Calculated properties

HISS + one-dimensional multiphonon theory with HSE06 coupling gives a hafnium vacancy defect in monoclinic hafnia (spin magnetic moments of 1 and 0 μB in charge states +1 and 0, respectively) (remark: the same atoms are lower as another defect; the host also self-traps holes; such values missed their lab check badly, and real capture can be far faster) a hole-capture cross section of the 0 charge state at 300 K, direct multiphonon process of 6.7e-15 cm². DD-r2SCAN + one-dimensional multiphonon theory with HSE06 coupling predicts that a gallium vacancy defect in monoclinic gallium(III) oxide (Ga site with 4 O ligands, mean bond length 1.84 Å, net spin moment 2 μB when the charge is +1 and 1 μB when it is 0) (remark: the same atoms are lower as another defect; one charge is never the lowest (negative U); from an extrapolated curve; other routes probably dominate; such values missed their lab check badly, and real capture can be far faster) has an electron capture cross-section σ$_{n}$ at 300 K via direct multiphonon emission, defect charge q = +1 before capture of 2e-20 cm². r2SCAN + one-dimensional multiphonon theory with HSE06 coupling gives a vacancy neighboring interstitial fluorine in diamond cubic silicon (spin magnetic moments of 1 and 2 μB in charge states 0 and -1, respectively) (remark: the spin is unsure; the carrier changes its orbital on the way; from an extrapolated curve; other routes probably dominate; such values missed their lab check badly, and real capture can be far faster) a hole-capture cross section of the -1 charge state at 300 K, direct multiphonon process of 1.1e-24 cm². r2SCAN + one-dimensional multiphonon theory with HSE06 coupling predicts that phosphorus at the silicon position in alpha-quartz silicon dioxide (net magnetization 1 μB (q = 0), 0 μB (q = -1), metastable geometry for q = -1) (remark: one charge is never the lowest (negative U); other routes probably dominate; such values missed their lab check badly, and real capture can be far faster) has a hole-capture cross section of the -1 charge state at 300 K, direct multiphonon process of 3.3e-24 cm². r2SCAN + one-dimensional multiphonon theory with HSE06 coupling gives magnesium at the silicon position neighboring a nitrogen vacancy defect in β-silicon nitride (N site with 3 Si ligands, mean bond length 1.74 Å, net spin moment 1 μB when the charge is -2 and 0 μB when it is -3) (remark: the pair isn't bound at some charges; other routes probably dominate; the repulsion is overstated; such values missed their lab check badly, and real capture can be far faster) an electron capture cross-section σ$_{n}$ at 300 K via direct multiphonon emission, defect charge q = -2 before capture of 2.3e-22 cm². r2SCAN + one-dimensional multiphonon theory with HSE06 coupling gives an oxygen vacancy defect in ordered Hf$_{0.5}$Zr$_{0.5}$O$_{2}$ in Pc, No. 7 (at an O site coordinated by 2 Hf and 1 Zr (mean distance 2.11 Å), magnetic moment 0 μB in charge state +2 and 1 μB in charge state +1) (remark: from an extrapolated curve; near or past the s-wave limit, so it only shows fast capture; such values missed their lab check badly, and real capture can be far faster) an electron capture cross-section σ$_{n}$ at 300 K via direct multiphonon emission, defect charge q = +2 before capture of 7.9e-14 cm². HSE06 + one-dimensional multiphonon theory predicts that phosphorus at the oxygen position in IGZO (InGaZnO$_{4}$) in P2/m, No. 10 (cation-ordered structure, O site coordinated by 2 Ga + 2 Zn, average distance 2.03 Å, total magnetic moment 0 μB for q = +1 and 1 μB for q = 0, metastable configuration for q = +1) (remark: one charge is never the lowest (negative U); one vibration describes it poorly; other routes probably dominate; such values missed their lab check badly, and real capture can be far faster) has an electron capture cross-section σ$_{n}$ at 300 K via direct multiphonon emission, defect charge q = +1 before capture of 9.1e-23 cm², an electron capture cross-section σ$_{n}$ at 450 K via direct multiphonon emission, defect charge q = +1 before capture of 1.5e-20 cm², a nonradiative electron capture coefficient at 300 K, direct multiphonon emission, for a center initially in charge state +1 of 2.1e-15 cm³/s and an activation energy of the electron capture cross-section near 300 K, charge state +1 of 0.39 eV. DD-r2SCAN + one-dimensional multiphonon theory with HSE06 coupling predicts that a nitrogen vacancy defect in wurtzite gallium(III) nitride (spin magnetic moments of 1 and 0 μB in charge states +2 and +1, respectively) (remark: one charge is never the lowest (negative U); other routes probably dominate; such values missed their lab check badly, and real capture can be far faster) has an electron capture cross-section σ$_{n}$ at 300 K via direct multiphonon emission, defect charge q = +2 before capture of 3.4e-24 cm². HSE06 + one-dimensional multiphonon theory gives a vacancy neighboring interstitial fluorine in diamond-cubic germanium in Fd$\bar{3}$m, No. 227 (spin magnetic moments of 0 and 1 μB in charge states +1 and 0, respectively) (remark: the carrier changes its orbital on the way; from an extrapolated curve; other routes probably dominate; such values missed their lab check badly, and real capture can be far faster) an electron capture cross-section σ$_{n}$ at 300 K via direct multiphonon emission, defect charge q = +1 before capture of 4.9e-22 cm², an electron capture cross-section σ$_{n}$ at 450 K via direct multiphonon emission, defect charge q = +1 before capture of 6.5e-20 cm², a nonradiative electron capture coefficient at 300 K, direct multiphonon emission, for a center initially in charge state +1 of 1.2e-14 cm³/s and an activation energy of the electron capture cross-section near 300 K, charge state +1 of 0.34 eV. HSE06 + one-dimensional multiphonon theory gives B on Si's site in 4H-SiC in P63mc (on the hexagonal site of Si, net spin 1 μB at charge 0 and 0 μB at charge -1) (remark: the carrier changes its orbital on the way; from an extrapolated curve; near or past the s-wave limit, so it only shows fast capture; such values missed their lab check badly, and real capture can be far faster) a hole-capture cross section of the -1 charge state at 300 K, direct multiphonon process of 8.4e-13 cm², a hole-capture cross section of the -1 charge state at 150 K, direct multiphonon process of 1.6e-12 cm², a hole-capture cross section of the -1 charge state at 450 K, direct multiphonon process of 6.3e-13 cm², a hole capture coefficient C$_{p}$ at 300 K by direct multiphonon capture, initial charge state -1 of 7.7e-06 cm³/s and an E$_{a}$ of the hole-capture cross-section σ$_{p}$(T) around 300 K (initial charge state q = -1) of -0.02 eV. HSE06 + one-dimensional multiphonon theory predicts that zinc at the lanthanum position in A-lanthana (spin magnetic moments of 0 and 1 μB in charge states -1 and -2, respectively) (remark: one charge is never the lowest (negative U); one vibration describes it poorly; from an extrapolated curve; other routes probably dominate; such values missed their lab check badly, and real capture can be far faster) has an electron capture cross-section σ$_{n}$ at 300 K via direct multiphonon emission, defect charge q = -1 before capture of 2.3e-22 cm², an electron capture cross-section σ$_{n}$ at 450 K via direct multiphonon emission, defect charge q = -1 before capture of 4.8e-21 cm², a nonradiative electron capture coefficient at 300 K, direct multiphonon emission, for a center initially in charge state -1 of 2.7e-15 cm³/s and an activation energy of the electron capture cross-section near 300 K, charge state -1 of 0.23 eV. HISS + one-dimensional multiphonon theory with HSE06 coupling predicts that rhenium at the zirconium position in monoclinic zirconium dioxide (net magnetization 2 μB (q = -1), 1 μB (q = -2), metastable geometry for q = -1) (remark: one charge is never the lowest (negative U); the spin is unsure; a lower electronic state was found; the carrier changes its orbital on the way; from an extrapolated curve; such values missed their lab check badly, and real capture can be far faster) has an electron capture cross-section σ$_{n}$ at 300 K via direct multiphonon emission, defect charge q = -1 before capture of 8.9e-20 cm². r2SCAN + one-dimensional multiphonon theory with HSE06 coupling predicts that nickel at the silicon position in zinc-blende Si$_{0.5}$Ge$_{0.5}$ in F$\bar{4}$3m, No. 216 (ordered compound, not a random alloy, M$_{tot}$(q = +1) = 1 μB, M$_{tot}$(q = 0) = 2 μB) (remark: the same atoms are lower as another defect; the spin is unsure; the carrier changes its orbital on the way; from an extrapolated curve; such values missed their lab check badly, and real capture can be far faster) has a hole-capture cross section of the 0 charge state at 300 K, direct multiphonon process of 5.8e-14 cm². HISS + one-dimensional multiphonon theory with HSE06 coupling gives ruthenium at the aluminum position in wurtzite aluminum nitride in P6$_{3}$mc, No. 186 (spin magnetic moments of 2 and 3 μB in charge states -1 and -2, respectively) (remark: the spin is unsure; a lower electronic state was found; the carrier changes its orbital on the way; other routes probably dominate; such values missed their lab check badly, and real capture can be far faster) an electron capture cross-section σ$_{n}$ at 300 K via direct multiphonon emission, defect charge q = -1 before capture of 1.9e-22 cm². r2SCAN + one-dimensional multiphonon theory with HSE06 coupling predicts that Pd on Al's site in α-Al2O3 in R-3c (net spin 1 μB at charge 0 and 2 μB at charge -1) (remark: the carrier changes its orbital on the way; from an extrapolated curve; other routes probably dominate; such values missed their lab check badly, and real capture can be far faster) has a hole-capture cross section of the -1 charge state at 300 K, direct multiphonon process of 6.8e-20 cm². DD-r2SCAN + one-dimensional multiphonon theory with HSE06 coupling gives lithium at the zinc position in wurtzite zinc(II) oxide in P6$_{3}$mc, No. 186 (spin magnetic moments of 1 and 0 μB in charge states 0 and -1, respectively) (remark: this level is far from its measurements; from an extrapolated curve; near or past the s-wave limit, so it only shows fast capture; such values missed their lab check badly, and real capture can be far faster) a hole-capture cross section of the -1 charge state at 300 K, direct multiphonon process of 1.5e-12 cm².